We ran rev-vdW-DF2//r2SCAN+rVV10 on InGaZnO4 (amorphous, initially bare) after O → S substitution at 3.4 nm⁻² (cell area 1.16 nm²) (remark: one patch of a glass that a learned potential made) and found that its shift of the vacuum level from the unmodified surface (against the potential deep in the slab) is 0.05 eV.

When a Ga atom (neighbours O at 1.85, 1.86, 1.89 and 1.90 Å; nearest metal Zn at 2.79 Å; 2.99 Å from the defect) at interstitial H (charge 0; as H on metal; nearest metals Zn at 1.8 Å, Ga at 2.5 Å, Ga at 2.9 Å, Ga at 3.0 Å and Ga at 3.1 Å) in amorphous In-Ga-Zn oxide (In:Ga:Zn = 1:2:1) is calculated with HSE06 on r2SCAN geometries (remark: a learned potential made the glass; this method's Ga and In couplings were 30 to 70% too small in two measured radicals; the isotropic part lacks core polarization; this form is never the stable one in HSE06), the isotropic ⁶⁹Ga hyperfine coupling is -16.8 MHz, the principal ⁶⁹Ga hyperfine value (smallest in size) is -16.3 MHz, the principal ⁶⁹Ga hyperfine value (middle in size) is -17.0 MHz and the principal ⁶⁹Ga hyperfine value (largest in size) is -17.2 MHz.

When a F dopant on a Te site (F_Te) in tellurantimony (antimony(III) telluride) (Wyckoff 3a site with 6 Sb neighbours, mean distance 3.16 Å, chemical potentials set to the elemental phases) is calculated with r2SCAN+rVV10 with HSE06 band edges (remark: an unsure finite-size correction; not checked against measurements), the formation energy with Fermi level in mid gap is -1.89 eV and the most stable charge with Fermi level in mid gap is 1 e.

When W on Si's site in 4H-SiC (P63mc) (4H polytype, charge 0, spin 1, on the quasi-cubic site of Si, about C3v symmetry, nucleus: C with 4 Si at 1.88 to 1.89 Å, 4.88 Å from the atom with the most spin, mean of 3 alike) is calculated with DD-PBE0 on HSE06 geometries, the isotropic ¹³C hyperfine coupling a is 2.18 MHz, the axial ¹³C hyperfine coupling b (A∥ = a + 2b) is 0.37 MHz and the net spin on the atom (in its Voronoi cell) is 0.006 electrons.

When Sn diffusion by exchange with a vacancy in zirconium nitride (Fm-3m) (substitutional on the N site, paired with V_N) is calculated with r²SCAN, the Bader charge of Sn (at the transition state) is -1.50 e, the magnetic moment of Sn (at the transition state) is 0.0 μB, the relaxation volume (at the transition state) is 31.7 Å³, the shortest Sn-Zr distance (at the transition state) is 2.52 Å and the shortest Sn-N distance (at the transition state) is 3.12 Å.

We ran ωB97X-D3(BJ) on the gas-phase reaction Ru(tmm)(CO)2 + Si(NH2)(OSiH3)3 → RuH(NHSi(OSiH3)3)(tmm)(CO)2 (second reactant: a molecular model of an amino group on oxide; surface modeled: silicon oxynitride; tmm: trimethylenemethane) and found that its activation entropy at 298 K and 1 bar (from separated reactants, singlet path) is -206.4 J/(mol K) and its zero-point contribution to the activation enthalpy (from separated reactants, singlet path) is -6.7 kJ/mol.

We ran r²SCAN on a Zn atom (bonded to 4 O; 3.49 Å from the defect) at an O vacancy holding one H (charge +1; as H on metal; the missing O was bonded to 1 In and 3 Zn; nearest metals Zn at 1.9 Å, In at 2.1 Å, Zn at 2.3 Å, Zn at 2.8 Å and Zn at 3.2 Å) in amorphous oxide of In and Zn in the atomic ratio 1:3 (remark: such values missed their lab check; a learned potential made the glass) and found that its quadrupole coupling C_Q of ⁶⁷Zn is 28.9 MHz and its field-gradient asymmetry η is 0.69.

When gaseous Zr(NEt2)⁻ (triplet, anion of: (diethylamido)zirconium) is calculated with B2GP-PLYP-D3(BJ)//ωB97X-D3(BJ) (remark: the singlet is spin-contaminated, so the true gap is probably about twice this; spin-contaminated; an electronic state is unsure), the electronic energy of the singlet relative to the triplet is 0.23 eV.

We ran RPBE on the Σ65 (740)[001] symmetric tilt grain boundary in fcc Ir (remark: the same calculation in r2SCAN missed its lab check) and found that its grain boundary energy is 1.762 J/m².

We ran rev-vdW-DF2 on r2SCAN+rVV10 geometries on one triplet O2 molecule in glassy SiO2 (bottleneck of the migration path in one cell (ring of 9 Si, 9 O), centred 2.25 Å from the nearest unperturbed host atom, with a shortest contact of 2.56 Å between O and O) (remark: not checked against measurements; a learned potential made the glass; the search can miss sites where the gas takes an electron or reacts) and found that its barrier to permeation (highest point of the easiest path through the glass, relative to the free gas) is 0.76 eV and its barrier to diffusion (highest point of the easiest path through the glass, relative to the lowest site) is 1.04 eV.

We ran r2SCAN+rVV10 on the reaction Si-CH3 + H2 → Si-H + CH4 of one molecule with one Si-CH3 bond in hydrogenated amorphous silicon carbide (SiC:H) with 42% H (modelled as Si40C44H60) (at one 1.88 Å bond picked as typical, with the attacked Si bonded to 4 C, and the leaving C to 3 H and 1 Si at angles of 109°, 112° and 113° to the bond, with the molecule beside it, before it reacts) (remark: the glass is a bond-switching model) and found that its Bader charge of the attacked Si is 2.74 e, its Bader charge of the leaving C is -0.71 e, its Bader charge of the molecule's attacking H is -0.02 e and its Bader charge of the transferred H is 0.00 e.

We ran harmonic transition-state theory on r2SCAN+rVV10//rev-vdW-DF2 on the dissociation step acacH(ad) → acac(ad) + H(ad) on the Pt(111) facet (Hacac: acetylacetone (enol), acac: acetylacetonate) (remark: the same calculation in rev-vdW-DF2 missed its lab check on barriers) and found that its log10 of the forward rate constant in s⁻¹ (200 °C) is 8.1, its log10 of the forward rate constant in s⁻¹ (300 °C) is 9.2, its log10 of the forward rate constant in s⁻¹ (400 °C) is 10.0, its log10 of the backward rate constant in s⁻¹ (300 °C, per site at unit coverages) is 9.2 and its log10 of the reaction probability per collision from the gas (300 °C) is 0.0.

We ran HSE06 on a B–vacancy defect pair (B_C–V_C) in carbon (Fd-3m) (charge -1, spin 1, about C3v symmetry, nucleus: C with 4 C at 1.51 to 1.56 Å, 1.51 Å from the atom with the most spin, mean of 3 alike) and found that its isotropic ¹³C hyperfine coupling a is -9.27 MHz, its axial ¹³C hyperfine coupling b (A∥ = a + 2b) is 0.67 MHz, its net spin on the atom (in its Voronoi cell) is -0.005 electrons, its net s spin on the atom (in its PAW sphere) is -0.003 electrons and its net p spin on the atom (in its PAW sphere) is -0.012 electrons.

We ran RPBE//r2SCAN+rVV10 on F-covered Mo(110) at a coverage of 7.2 F atoms/nm², starting from the clean surface (cell area 0.84 nm²) (remark: r2SCAN+rVV10 missed its lab check on level shifts) and found that its work function is 4.66 eV and its change in work function from the unmodified surface is 0.27 eV.

We ran r2SCAN + T-matrix and Boltzmann transport on a H dopant on an As site (H_As) in zinc-blende gallium arsenide (charge state -2, H relaxed off-center, resembling an interstitial–vacancy pair, free-carrier scattering neglected) (remark: this method missed its lab check on dopants that give free carriers; the defect's scattering is probably a little low; may not be converged in the phonon mesh; rough, as an atom is too loosely held to be harmonic) and found that its lattice thermal conductivity at 300 K (1e17 defects/cm³) is 42.2 W/(m K), its lattice thermal conductivity at 300 K (1e18 defects/cm³) is 39.4 W/(m K), its lattice thermal conductivity at 300 K (1e19 defects/cm³) is 28.1 W/(m K) and its lattice thermal conductivity at 300 K (1e20 defects/cm³) is 10.5 W/(m K).

We ran B2GP-PLYP-D3(BJ)//ωB97X-D3(BJ) on the polar dissociation of an isolated SnH2(AsH3) molecule to SnH2⁻ and AsH3⁺ by electron impact (remark: not checked against measurements) and found that its thermochemical threshold energy at 0 K is 9.12 eV.

We ran r2SCAN+rVV10//rev-vdW-DF2 on the dissociation of adsorbed Ti(NH)Cl into adsorbed Ti(NH) and Cl on the N/Ti-terminated TiN(100) surface (remark: this method puts whole depositions too far uphill) and found that its reaction energy (each species adsorbed separately) is 1.53 eV.

We ran ωB97M-V//ωB97X-D3(BJ) on the gas-phase dissociation MoO2Cl(NMe2)⁺ → MoO2(NMe2)⁺ + Cl (remark: not checked against measurements) and found that its dissociation energy at 0 K is 3.26 eV.

When the gas-phase reaction LaCp3(SMe2) → LaCp3 + Me2S is calculated with a collision-limit estimate on PBE0-D3(BJ) (remark: not checked against measurements), the log10 of an upper bound on the high-pressure rate constant in s⁻¹ (200 °C) is 10.5, the log10 of an upper bound on the high-pressure rate constant in s⁻¹ (300 °C) is 11.9 and the log10 of an upper bound on the high-pressure rate constant in s⁻¹ (400 °C) is 12.8.

We ran PBEsol on HSE06 geometries on a vacancy on the O sublattice (V_O) in A-type lanthana (charge state +1, S = 1/2, on the O site with 6 La neighbors at an average of 2.73 Å, approximately D3d symmetry) and found that its net spin on all the La atoms is 0.75 electrons and its net spin on all the O atoms is 0.25 electrons.

When gaseous HfCl3(NC4H8) (name: trichloro(pyrrolidino)hafnium) is calculated with ωB97M-V without VV10//ωB97X-D3(BJ) (remark: not checked against measurements), the mean static electronic polarizability is 20.1 Å³.

We ran r²SCAN on a Cl dopant on an O site (Cl_O) in rutile tin dioxide and found that its distance from the Cl atom to its nearest neighbour, Sn (charge +1) is 2.33 Å and its displacement of the Cl atom from the lattice site (charge +1) is 0.31 Å.

When the exchange reaction BBr3(g) + BH3(g) → BHBr2(g) + BH2Br(g) is calculated with transition-state theory with Eckart tunneling on r2SCAN-D4//ωB97X-D3(BJ) (remark: not checked against measurements; overstated, as the saddle lies below the reactants), the log10 of the rate constant in cm³ molecule⁻¹ s⁻¹ (100 °C, high-pressure limit) is -10.8, the log10 of the rate constant in cm³ molecule⁻¹ s⁻¹ (200 °C, high-pressure limit) is -11.2, the log10 of the rate constant in cm³ molecule⁻¹ s⁻¹ (300 °C, high-pressure limit) is -11.4 and the log10 of the rate constant in cm³ molecule⁻¹ s⁻¹ (400 °C, high-pressure limit) is -11.6.

We ran r2SCAN+rVV10 on SiCl4 adsorbed on GaN(0001), with OH on three in four of the top Ga atoms and H2O on the rest (coverage 0.95 per nm², intact) (remark: partly dissociated, with a bond stretched by over 18%; the slab has an unscreened polarization field; the surface is metastable, as it has a lower form; at best metastable, as a reacted form is lower in r2SCAN+rVV10; a bond of the surface opens) and found that its net Bader charge on the adsorbate is 0.10 e and its vacuum level shift on adsorption is 1.14 eV.

We ran HSE06 on a dangling bond on a Si atom with two Si-Ge bonds and one Si-Si bond near the interface of a HfO2/SiO2 gate stack on Si0.75Ge0.25(001) pseudomorphically strained to Si (0.6 Å into the Si0.75Ge0.25 from interface 4, the lower (001) face of Si0.75Ge0.25 against SiO2, total charge -1, reaction: Si-H + H in a bond of the channel → bare Si + H2) (remark: one path at one site in one model; the bonds that change differ from those named; this method missed its lab check) and found that its energy of the initial state relative to the neutral dangling bond alone, H2 in the gas and an electron at the conduction edge of Si0.75Ge0.25 is -0.74 eV, its energy of the transition state relative to the neutral dangling bond alone, H2 in the gas and an electron at the conduction edge of Si0.75Ge0.25 is 0.33 eV and its energy of the final state relative to the neutral dangling bond alone, H2 in the gas and an electron at the conduction edge of Si0.75Ge0.25 is -0.05 eV.

We ran r²SCAN on an O atom (neighbours In at 2.12 Å (which has 4 O), In at 2.19 Å (5 O), In at 2.26 Å (4 O), In at 2.46 Å (5 O); 2.33 Å from the defect) at an O vacancy (charge 0; the missing O was bonded to 4 In; nearest metals In at 1.5 Å, In at 2.1 Å, In at 2.2 Å, In at 2.6 Å and Zn at 3.7 Å) in amorphous In-Ga-Zn oxide (In:Ga:Zn = 5:1:6) (remark: not checked against measurements; a learned potential made the glass; with the core hole its sign may differ) and found that its initial-state O 1s binding-energy shift (relative to its element's mean in the defect-free film) is 0.73 eV and its initial-state O 1s binding-energy shift (relative to the same atom without the defect) is 0.70 eV.

We ran optB88-vdW//r2SCAN+rVV10 on ethanethiol adsorbed on Ru (0001), bare (supercell area of 1.01 nm²) (remark: not checked against measurements) and found that its molecular adsorption energy (negative if bound) is -1.60 eV.

When a vacancy of Hf next to interstitial H in monoclinic HfO2 (P21/c) (charge -3) is calculated with r²SCAN, the Bader charge of Hf (mean over 2 atoms 3.0 Å from the defect's centre) is 2.63 e, the Bader charge of O (one atom 3.0 Å from the defect's centre) is -1.27 e, the Bader charge of O (one atom 3.3 Å from the defect's centre, the lower in value of 2 sorts there) is -1.36 e, the Bader charge of O (one atom 3.3 Å from the defect's centre, the higher in value of 2 sorts there) is -1.30 e, the Bader charge of Hf (one atom 3.3 Å from the defect's centre) is 2.63 e and the Bader charge of Hf (mean over 2 atoms 3.5 Å from the defect's centre) is 2.63 e.

When the reaction Hacac → acac* + H* (by O-H scission; Hacac = acetylacetone (enol)) on clean C54-TiSi2(001) (A = 1.57 nm², P = 10 Pa) is calculated with transition-state theory on r2SCAN+rVV10 (remark: this method missed its lab check on sticking probabilities; assumes that the H is carried off; other bonds change too; the slab has a lower form), the log10 of the net rate per site in s⁻¹, ignoring competing reactions (150 °C) is 3.4, the log10 of the net rate per site in s⁻¹, ignoring competing reactions (250 °C) is 4.3, the log10 of the net rate per site in s⁻¹, ignoring competing reactions (350 °C) is 4.3 and the log10 of the net rate per site in s⁻¹, ignoring competing reactions (450 °C) is 4.3.

When gaseous AlH2(OH) (name: dihydrido(hydroxo)aluminium) is calculated with ωB97M-V without VV10//ωB97X-D3(BJ) (remark: not checked against measurements), the mean static electronic polarizability is 4.90 Å³.

When an Ab Bc-stacked BN bilayer at 0° twist (registry given bottom first, anions in caps) is calculated with optB86b-vdW (remark: not checked against measurements), the electrostatic potential step (vacuum above minus below) is 139.5 mV, the interlayer shear mode of rigid layers is 35.8 cm-1, the interlayer breathing mode of rigid layers is 87.9 cm-1 and the mean electrostatic potential at the upper layer's atoms minus the lower's is 135.3 mV.

When the (-10 -3 -1)/(9 4 -3) asymmetric boundary (misorientation angle 54°) in CuAl2 (θ) is calculated with r²SCAN (remark: not checked against measurements), the grain boundary energy is 0.56 J/m².